DFT results

MgLu$_{2}$S$_{3}$ (P$\bar{3}$m1, trigonal) | PBEsol | bulk modulus: 95 GPa
Mg$_{5}$HgSe$_{3}$Te$_{3}$ (P3m1, trigonal) | HSE06 (remark: doubtful: it includes the strain energy of another functional's geometry) | energy of formation: -1.03 eV per atom
Nb5Mo3 (P4/mmm), at 10 GPa | r2SCAN | lattice constant a: 3.188 Å | lattice constant c: 12.81 Å | density: 9.599 g/cm³ | mean distance to the nearest neighbour: 2.739 Å | shortest distance from Nb to its first shell of neighbours: 2.730 Å | longest distance from Nb to its first shell of neighbours: 3.267 Å
NiAuSn2 (P21/m) | PBEsol | calculated band gap: 0.00 eV
Sr$_{2}$YFe$_{3}$O$_{9}$ (P$\bar{3}$m1, trigonal) | CHGNet 0.3.0 (machine-learned potential) | lowest optical phonon at the zone centre (negative if imaginary): -242.9 cm⁻¹
ordered Zr$_{0.5}$Ti$_{0.5}$VPd$_{6}$ (I4/mmm, tetragonal) | LDA | net moment: 0.17 μB per atom
Sr$_{2}$CaRuO$_{6}$ (I4/m, tetragonal) | PBEsol | density of states within about 0.2 eV of the Fermi level: 0.426 states/eV per atom | spin polarisation near the Fermi level: 81.87 % | largest spin moment on one atom: 1.244 μB
RuAsS (P21) | PBEsol | energy of formation: -0.58 eV per atom
Pb6GeSi5 (P3m1) | PET-MAD-S 1.6 (machine-learned potential) | energy of formation: 0.36 eV per atom
CaAg$_{2}$S$_{2}$ (P$\bar{3}$m1, trigonal), at 5 GPa | PET-MAD-S 1.6 (machine-learned potential) | volume: 19.4 Å³ per atom
CrFePt2 (No. 12) | TM (remark: doubtful) | net moment: 0.60 μB per atom
Ca2MnO4 (I4/mmm) | MACE-MPA-0 (machine-learned potential) (remark: not the ground state) | volume: 12.1 Å³ per atom
Li$_{2}$CuPS$_{4}$ (Pc, monoclinic), on the lattice of Li2CuSbS4 | HSE06 | calculated smallest direct gap: 3.424 eV
Fe$_{3}$Pt$_{4}$Ga (Pmmm, orthorhombic) | PBEsol | density: 15.43 g/cm³ | mean distance to the nearest neighbour: 2.633 Å | lattice constant a: 3.689 Å | lattice constant b: 3.858 Å | lattice constant c: 7.694 Å | mean distance from the Ga site to its 12 nearest neighbours: 2.715 Å
Pd$_{7}$Ag (Fm$\bar{3}$m, cubic) | BEEF-vdW | bulk modulus: 135 GPa
NbAs$_{2}$ (Pa$\bar{3}$, cubic) | MACE-MPA-0 (machine-learned potential) | energy of formation: -0.02 eV per atom
β-oxygen (O), +1% biaxial strain in the (0001) plane | HSE06+D3 | density: 1.372 g/cm³ [expt.: unstrained O2 (β, R-3m): density 1.495 g/cm³ (crystallographic)]
Hg$_{5}$ZnS$_{2}$Te$_{4}$ (P3m1, trigonal) | PBEsol | calculated band gap: 0.00 eV
B$_{4}$BiAsSb$_{2}$ (Amm2, orthorhombic), -1.6% biaxial strain in the (001) plane | B3PW91 | calculated band gap: 1.44 eV
CoGaGe (P4/nmm) | MACE-MPA-0 (machine-learned potential) | bulk modulus: 119 GPa
CoCl$_{2}$, 2D slab | LDA | largest spin moment on one atom: 2.408 μB
CoPtAgCu (Pmm2, orthorhombic) | rMS-RPBEl | calculated band gap: 0.00 eV
Ca$_{3}$ZnO (Pm$\bar{3}$m, cubic) | PET-OMat-S (machine-learned potential) | longitudinal speed of sound in a polycrystal: 5.075 km/s | transverse speed of sound in a polycrystal: 2.782 km/s | elastic Debye temperature: 325.9 K
Ru$_{2}$Ir$_{4}$CoCu (C222, orthorhombic) | TM (remark: doubtful: it includes the strain energy of another functional's geometry) | energy of formation: 0.11 eV per atom
Fe$_{2}$Co$_{3}$Pd$_{4}$ (C2/m, monoclinic) | optPBE-vdW | net moment: 1.35 μB per atom
CrSb3Se6S2 (C2/m) | rev-vdW-DF2 | energy of formation: -0.28 eV per atom
Hf$_{6}$ScGaN (P3m1, trigonal) | r2SCAN+SOC (remark: doubtful: it includes the strain energy of another functional's geometry) | energy of formation: -0.48 eV per atom
KrF3 (P21/c), at 0.5 GPa | r2SCAN+D3(BJ) | longest distance from F to its first shell of neighbours: 1.900 Å | change in volume: -3.132 %
GeCl$_{3}$ (R$\bar{3}$, rhombohedral), at 4 GPa | evGW0@r2SCAN | calculated band gap: 6.73 eV
NaSrHgBi (F-43m), -1.5% biaxial strain in the (001) plane | HSE06 | mean electron mass: 0.18 electron masses
Pt$_{7}$In (Fm$\bar{3}$m, cubic) | r2SCAN | energy of formation: -0.21 eV per atom
RbCuGe2 (P42/mmc) | rSCAN | volume: 44.2 Å³ per atom